## Cu₂TiGe (space group No. 123)
DFT (r2SCAN) results
lattice parameter a: 3.686 Å
lattice constant c: 4.002 Å

## Co8Ga (space group I4/mmm), Zn substituting for Co (next to 11 Co and 1 Ga), 4.17% Zn
DFT (PBEsol) results
lattice parameter a: 7.457 Å
lattice constant c: 3.478 Å
average bond length at the dopant site (12 nearest neighbors): 2.494 Å
ΔV/V (per-atom volumes): 0.826 %

## Rh₂RuYC (space group No. 65), Ag_Rh center, substitution level 1/12
DFT (r2SCAN) results
lattice parameter a: 5.923 Å
cell length b: 5.921 Å
lattice constant c: 4.103 Å
average bond length at the dopant site (2 nearest neighbors): 2.201 Å
ΔV/V (per-atom volumes): 1.033 %

## Al₆Cu₃Ni₂Co (space group No. 65), Cd_Al center (8-fold site), Cd doping level: 8.33%
DFT (PBEsol) results
lattice parameter a: 5.968 Å
cell length b: 17.34 Å
lattice constant c: 2.880 Å
average bond length at the dopant site (8 nearest neighbors): 2.652 Å
ΔV/V (per-atom volumes): 1.907 %

## AlGaIn₄P₆ (space group No. 156)
DFT (r2SCAN) results
lattice parameter a: 4.070 Å
lattice constant c: 19.99 Å

## YbMgSn (space group P31m)
DFT (r2SCAN) results
lattice parameter a: 7.571 Å
lattice constant c: 4.677 Å

## AuYCaSeTe₂ (space group No. 63), Hg_Au center, substitution level 1/6
DFT (r2SCAN) results
lattice parameter a: 4.284 Å
cell length b: 14.45 Å
lattice constant c: 10.72 Å
average bond length at the dopant site (4 nearest neighbors): 2.863 Å
ΔV/V (per-atom volumes): 0.972 %

## CuAl2-type iron hemiboride
DFT (r2SCAN) results
lattice parameter a: 5.092 Å
lattice constant c: 4.235 Å
density ρ: 7.410 g/cm³
mean nearest-neighbour (NN) spacing: 2.154 Å
mean bond length at the Fe site for 15-fold coordination: 2.504 Å
measured: a = 5.078, c = 4.249 Å (tetragonal), density = 7.34 g/cm³ (tetragonal, theoretical density)

## post-titanite CaGe₂O₅, Sn_Ge center (6-fold site), substitution level 1/8
DFT (r2SCAN) results
lattice parameter a: 7.354 Å
cell length b: 8.356 Å
lattice constant c: 5.809 Å
average bond length at the dopant site (6 nearest neighbors): 2.036 Å
ΔV/V (per-atom volumes): 2.829 %

## GaZr₄N₂S (space group No. 187), Bi_Zr center (site 2 of 2), substitution level 1/16
DFT (r2SCAN) results
lattice parameter a: 3.345 Å
lattice constant c: 13.13 Å
average bond length at the dopant site (3 nearest neighbors): 2.721 Å
ΔV/V (per-atom volumes): 2.331 %

## CaSrGe (space group No. 157), La_Sr center, substitution level 1/9
DFT (r2SCAN) results
lattice parameter a: 8.087 Å
lattice constant c: 4.840 Å
average bond length at the dopant site (15 nearest neighbors): 3.729 Å
ΔV/V (per-atom volumes): -0.659 %

## HfTaAl4 (space group F-43m), Sc substituting for Hf, 1 in 4
DFT (r2SCAN) results
lattice parameter a: 7.317 Å
average bond length at the dopant site (16 nearest neighbors): 3.083 Å
ΔV/V (per-atom volumes): 0.472 %

## MoV₅ (space group No. 164)
DFT (r2SCAN) results
lattice parameter a: 4.253 Å
lattice constant c: 5.214 Å

## ZrZn3 (space group P63/mmc)
DFT (r2SCAN) results
lattice parameter a: 5.857 Å
lattice constant c: 4.311 Å
density ρ: 7.452 g/cm³
mean nearest-neighbour (NN) spacing: 2.707 Å
shortest interatomic distance: 2.674 Å

## 15R-carborundum, Mn_Si center (site 2 of 5), substitution level 1/20
DFT (r2SCAN) results
lattice parameter a: 3.086 Å
lattice constant c: 37.85 Å
average bond length at the dopant site (4 nearest neighbors): 1.964 Å
ΔV/V (per-atom volumes): 0.709 %

## V₅TaC₆ (space group No. 12)
DFT (r2SCAN) results
lattice parameter a: 5.158 Å
cell length b: 8.936 Å
lattice constant c: 5.151 Å
density ρ: 7.532 g/cm³
mean nearest-neighbour (NN) spacing: 2.066 Å
β (conventional cell): 109.5 °

## WYO₄ (space group No. 65)
DFT (r2SCAN) results
lattice parameter a: 6.800 Å
cell length b: 6.941 Å
lattice constant c: 3.299 Å

## AlMoB₄ (space group No. 71)
DFT (r2SCAN) results
lattice parameter a: 2.972 Å
cell length b: 5.141 Å
lattice constant c: 6.718 Å

## Ta₂ZnN₄ (space group No. 227), P_N center, substitution level 1/32
DFT (r2SCAN) results
lattice parameter a: 8.789 Å
average bond length at the dopant site (4 nearest neighbors): 2.406 Å
ΔV/V (per-atom volumes): 2.095 %

## stannite CZGeS, Ag_Zn center, substitution level 1/5
DFT (r2SCAN) results
lattice parameter a: 5.319 Å
lattice constant c: 10.57 Å
average bond length at the dopant site (4 nearest neighbors): 2.500 Å
ΔV/V (per-atom volumes): 0.936 %

## Na2SnI4 (space group Cmmm)
DFT (PBEsol) results
lattice parameter a: 9.042 Å
cell length b: 12.81 Å
lattice constant c: 4.495 Å
density ρ: 4.287 g/cm³
mean nearest-neighbour (NN) spacing: 3.174 Å
mean bond length at the I site for 4-fold coordination: 3.185 Å

## Bi₂SSeI₂, Cl_I center (site 2 of 2) in a sheet, substitution level 1/12
hybrid DFT (HSE06) results
lattice parameter a: 4.208 Å
cell length b: 7.441 Å
distance between the outermost atomic planes: 3.991 Å
average bond length at the dopant site (3 nearest neighbors): 2.977 Å
areal strain based on area per atom: -0.614 %

## In₂S₂Se (space group No. 109), Po_S center, substitution level 1/16
hybrid DFT (HSE06) results
lattice parameter a: 7.471 Å
lattice constant c: 11.59 Å
average bond length at the dopant site (3 nearest neighbors): 2.883 Å
ΔV/V (per-atom volumes): 1.913 %

## CuIr₃Hf₄ (space group No. 25), Zn_Cu center, substitution level 1/4
DFT (r2SCAN) results
lattice parameter a: 3.170 Å
cell length b: 4.388 Å
lattice constant c: 10.21 Å
average bond length at the dopant site (11 nearest neighbors): 2.872 Å
ΔV/V (per-atom volumes): 0.376 %